First-principles data

1. rock-salt barium oxide in #225, +1.2% biaxial strain in the (001) plane: PBEsol volume 21.0 Å³/atom
2. Zr2SnS2Se4 in #156, -2.4% uniaxial strain along [11-20]: LDA volume 22.8 Å³/atom
3. Zr5VAu2 in #115: PBEsol (remark: not the ground state) volume 19.2 Å³/atom
4. Sn3Si6C in #44: HSE03 volume 21.7 Å³/atom